DFT results

crystal	system	theory	remark	result
amorphous Ga-Zn mixed oxide with a molar Ga-to-Zn ratio of 5:1	Ga atom (bonded to 4 O; 3.62 Å from the defect) at an O vacancy (charge +2; the missing O was bonded to 3 Ga; nearest metals Ga at 2.0 Å, Ga at 2.1 Å, Ga at 2.7 Å, Ga at 2.9 Å and Ga at 3.3 Å)	HSE06 on r2SCAN geometries	such values missed their lab check; a learned potential made the glass; includes a lasting rearrangement of the glass	⁷¹Ga quadrupole coupling C_Q (eQV_zz/h) 21.3 MHz
a-InGaZnO (In:Ga:Zn = 1:3:6)	Ga atom (bonded to 5 O; 3.74 Å from the defect) at an O vacancy holding one H (charge +1; as H on metal; the missing O was bonded to 2 Ga and 1 Zn; nearest metals Ga at 1.8 Å, Ga at 1.8 Å, Zn at 2.6 Å, Zn at 3.2 Å and Ga at 3.4 Å)	HSE06 on r2SCAN geometries	such values missed their lab check; a learned potential made the glass	⁷¹Ga quadrupole coupling C_Q (eQV_zz/h) -17.9 MHz
amorphous In-Ga mixed oxide with a molar In-to-Ga ratio of 1:5	Ga atom (bonded to 5 O; to 4 O without the defect; 3.85 Å from the defect) at an O vacancy (charge 0; the missing O was bonded to 3 Ga; nearest metals Ga at 1.4 Å, Ga at 1.8 Å, Ga at 2.2 Å, Ga at 3.4 Å and Ga at 3.4 Å)	LAK on r2SCAN geometries	such values missed their lab check; a learned potential made the glass	⁷¹Ga quadrupole coupling C_Q (eQV_zz/h) -22.5 MHz
amorphous In-Ga mixed oxide with a molar In-to-Ga ratio of 2:1	Ga atom (bonded to 4 O; 3.67 Å from the defect) at an O vacancy (charge 0; the missing O was bonded to 4 In; nearest metals In at 1.8 Å, In at 2.1 Å, In at 2.3 Å, In at 2.7 Å and Ga at 3.7 Å)	HSE06 on r2SCAN geometries	such values missed their lab check; a learned potential made the glass	⁷¹Ga quadrupole coupling C_Q (eQV_zz/h) 21.4 MHz
amorphous Ga-Zn oxide (Ga:Zn = 1:2)	Ga atom (bonded to 4 O; 3.23 Å from the defect) at interstitial H (charge -1; as a hydroxyl; nearest metals Zn at 2.4 Å, Zn at 2.5 Å, Zn at 2.6 Å, Zn at 2.6 Å and Ga at 3.2 Å)	LAK on r2SCAN geometries	such values missed their lab check; a learned potential made the glass; metals trap two of the electrons, and in HSE06 such forms are almost never as stable as charge +1; includes a lasting rearrangement of the glass; the sign means little, as η is near 1	⁷¹Ga quadrupole coupling C_Q (eQV_zz/h) -12.1 MHz
a-InGaZnO (In:Ga:Zn = 2:3:1)	Ga atom (bonded to 5 O at 1.82 to 2.12 Å), defect-free, quenched sample 5	r2SCAN with semicore states	such values missed their lab check; a learned potential made the glass	⁷¹Ga quadrupole coupling C_Q (eQV_zz/h) -15.5 MHz
a-InGaZnO (In:Ga:Zn = 1:2:1)	Ga atom (with a share of the trapped electrons; neighbours O at 1.84, 1.91 and 2.02 Å; nearest metal Ga at 2.43 Å; 2.09 Å from the defect) at an O vacancy holding one H (charge -1; as H on metal; the missing O was bonded to 2 Ga and 1 Zn; nearest metals Ga at 1.4 Å, Ga at 2.1 Å, Zn at 2.6 Å, Ga at 2.9 Å and Ga at 3.1 Å)	r2SCAN	such values missed their lab check; a learned potential made the glass; it may ionize in a larger cell; metals trap two of the electrons, and in HSE06 such forms are almost never as stable as charge +1; the sign means little, as η is near 1	⁷¹Ga quadrupole coupling C_Q (eQV_zz/h) -25.9 MHz; electric field gradient asymmetry parameter 0.90
amorphous InGaZnO4	Ga atom (bonded to 4 O; 3.35 Å from the defect) at interstitial H (charge +1; as a hydroxyl; nearest metals Ga at 2.5 Å, Ga at 2.5 Å, In at 2.8 Å, In at 2.8 Å and Ga at 3.2 Å)	LAK on r2SCAN geometries	such values missed their lab check; a learned potential made the glass; includes a lasting rearrangement of the glass	⁷¹Ga quadrupole coupling C_Q (eQV_zz/h) 27.7 MHz
amorphous Ga$_{2}$O$_{3}$ (a-Ga$_{2}$O$_{3}$)	Ga atom (bonded to 5 O; 2.85 Å from the defect) at interstitial H (charge -1; as a hydroxyl; nearest metals Ga at 2.4 Å, Ga at 2.4 Å, Ga at 2.6 Å, Ga at 2.6 Å and Ga at 2.6 Å)	HSE06 on r2SCAN geometries	such values missed their lab check; a learned potential made the glass; metals trap two of the electrons; includes a lasting rearrangement of the glass; the sign means little, as η is near 1	⁷¹Ga quadrupole coupling C_Q (eQV_zz/h) 8.7 MHz
amorphous Ga-Zn mixed oxide with a molar Ga-to-Zn ratio of 1:1	Ga atom (bonded to 4 O; to 5 O without the defect; 2.31 Å from the defect) at an O vacancy with one H 2.2 Å away (charge -1; as H on metal; the missing O was bonded to 1 Ga and 3 Zn; the metals nearest to the vacant site are Zn at 1.5 Å, Zn at 1.9 Å, Zn at 2.1 Å, Ga at 2.3 Å and Ga at 3.4 Å)	LAK on r2SCAN geometries	such values missed their lab check; a learned potential made the glass; the structure isn't a minimum in HSE06; metals trap two of the electrons	⁷¹Ga quadrupole coupling C_Q (eQV_zz/h) 29.9 MHz
amorphous In-Ga mixed oxide with a molar In-to-Ga ratio of 1:2	Ga atom (bonded to 4 O; 2.83 Å from the defect) at interstitial H (charge +1; as a hydroxyl; nearest metals Ga at 2.5 Å, In at 2.6 Å, Ga at 2.7 Å, Ga at 2.8 Å and In at 3.2 Å)	r2SCAN	such values missed their lab check; a learned potential made the glass	⁷¹Ga quadrupole coupling C_Q (eQV_zz/h) -17.8 MHz; electric field gradient asymmetry parameter 0.36
amorphous Ga-Zn mixed oxide with a molar Ga-to-Zn ratio of 2:1	Ga atom (bonded to 4 O; 3.51 Å from the defect) at an O vacancy (charge 0; the missing O was bonded to 2 Ga and 1 Zn; nearest metals Zn at 1.3 Å, Ga at 1.6 Å, Ga at 2.8 Å, Ga at 3.2 Å and Ga at 3.5 Å)	r2SCAN	such values missed their lab check; a learned potential made the glass; includes a lasting rearrangement of the glass	⁷¹Ga quadrupole coupling C_Q (eQV_zz/h) 28.6 MHz; electric field gradient asymmetry parameter 0.70
a-InGaZnO (In:Ga:Zn = 1:4:1)	Ga atom (bonded to 4 O; 3.70 Å from the defect) at an O vacancy (charge +2; the missing O was bonded to 3 Ga; nearest metals Ga at 2.4 Å, Ga at 2.7 Å, Ga at 2.9 Å, Ga at 3.3 Å and Ga at 3.5 Å)	r2SCAN	such values missed their lab check; a learned potential made the glass; the sign means little, as η is near 1	⁷¹Ga quadrupole coupling C_Q (eQV_zz/h) -15.0 MHz; electric field gradient asymmetry parameter 0.94
amorphous In-Ga-Zn oxide (In:Ga:Zn = 3:2:1)	Ga atom (bonded to 5 O; 3.94 Å from the defect) at interstitial H (charge -1; as H on metal; nearest metals In at 1.8 Å, Ga at 1.9 Å, Ga at 2.3 Å, In at 2.6 Å and Ga at 3.7 Å)	LAK on r2SCAN geometries	such values missed their lab check; a learned potential made the glass; usually not the lowest form at this charge; includes a lasting rearrangement of the glass; the sign means little, as η is near 1	⁷¹Ga quadrupole coupling C_Q (eQV_zz/h) -10.8 MHz
a-InGaZnO (In:Ga:Zn = 5:1:6)	Ga atom (bonded to 4 O; 2.79 Å from the defect) at interstitial H (charge -1; as a hydroxyl; nearest metals Zn at 2.6 Å, In at 2.7 Å, Ga at 2.8 Å, Zn at 2.8 Å and In at 2.8 Å)	LAK on r2SCAN geometries	such values missed their lab check; a learned potential made the glass; it may ionize in a larger cell; metals trap two of the electrons, and in HSE06 such forms are almost never as stable as charge +1	⁷¹Ga quadrupole coupling C_Q (eQV_zz/h) -5.6 MHz
amorphous In-Ga mixed oxide with a molar In-to-Ga ratio of 1:1	Ga atom (bonded to 5 O at 1.85 to 2.28 Å), defect-free, quenched sample 6	r2SCAN with semicore states	such values missed their lab check; a learned potential made the glass	⁷¹Ga quadrupole coupling C_Q (eQV_zz/h) 13.2 MHz
a-InGaZnO (In:Ga:Zn = 2:1:1)	Ga atom (bonded to 5 O; to 4 O without the defect; 3.76 Å from the defect) at an O vacancy with one H 2.9 Å away (charge -1; as H on metal; the missing O was bonded to 2 In, 1 Ga and 1 Zn; the metals nearest to the vacant site are Ga at 1.6 Å, In at 1.9 Å, Zn at 2.3 Å, In at 2.3 Å and Zn at 3.0 Å)	HSE06 on r2SCAN geometries	such values missed their lab check; a learned potential made the glass; it may ionize in a larger cell; metals trap two of the electrons, and in HSE06 such forms are almost never as stable as charge +1	⁷¹Ga quadrupole coupling C_Q (eQV_zz/h) 12.6 MHz